MoSeTe in P-6m2 / rev-vdW-DF2 / a-axis length 3.415 Å / c-axis lattice parameter 13.54 Å
Zn2InAl3O8 in P1 / PBEsol / a-axis length 3.148 Å / lattice parameter b 5.498 Å / c-axis lattice parameter 8.676 Å
cubic KSF, Vac_F (q = 0) center, relative to the pure elements, supercell of 36 atoms / r2SCAN / defect formation energy 6.62 eV
ordered SnTeS0.5Se0.5 in Cm / PBE+D3(BJ) / formation energy -0.25 eV per atom